Simulation summary

Crystal & Space group & Method & Modulus of rigidity [GPa] & Elastic modulus (E) [GPa] \\
\hline
SrRh$_{4}$Sb$_{12}$ & Im$\bar{3}$ & r²SCAN & 48 & 123 \\
Ti5Al2 & C2/m & r²SCAN & 63 & 158 \\